DFT results

crystal; symmetry; system; method; remark; result
HfSnPtSe6; R3; ε_biax = -2.4% in the (0001) plane; vdW-DF3-opt2; -; V/N 24.0 A^3/atom
KAgBiCl6; C2; -; r²SCAN+SOC; -; V/N 31.4 A^3/atom
In4AsBi3; R3m; constrained to the Ga4AsBi3 lattice; SevenNet-l3i5 (machine-learned potential); -; lowest zone-centre optic mode frequency (negative when imaginary) -30.71 cm⁻¹
AuLiCuPSe4; I-4; uniaxially strained by +1% along [001]; DFT-r2SCAN; -; "energy difference ΔE with respect to the unstrained lattice 0.197 meV/atom; applied uniaxial stress (σ > 0 for tension) 0.289 GPa"
Pd4Sn; P2/m; -; HISS; doubtful: it relaxed to a cell whose proportions differ from the given one's by over 8%; theoretical band-gap energy 0.00 eV
AgZnPO4; I-4; -1.6% biaxial strain in the (001) plane; DFT-r2SCAN; -; "lowest zone-centre optic mode frequency (negative when imaginary) 79.65 cm⁻¹; orientationally averaged electronic relative permittivity εr,∞ 2.903; n∞ (orientational average) 1.704; birefringence (ne − no) 0.000"
GaAl2P3; C2221; -; WC; -; V/N 20.7 A^3/atom
TaPt; P4/nmm; -; RPA@r²SCAN; -; ΔHf -0.67 eV atom⁻¹
Mn3Pt2; P4/mmm; -; AM05; "not the ground state; doubtful"; magnetization M 1.78 Bohr magnetons per atom
AcLu3O6; Cm; -; DFT-r2SCAN; -; ΔHf -3.70 eV atom⁻¹
MgSc2SiO6; I4/m; -; HSE06+BSE; -; "Eb (lowest direct exciton) 0.456 eV; n(589 nm) with excitonic effects 2.244"
MgHfIrAl; F-43m; -; BLYP; -; V/N 17.6 A^3/atom